{"formula": "corundum-type Ga2O3(11-20) slab", "case": "5.0 Å film", "xc": "r2SCAN", "ionization energy [eV]": 7.19}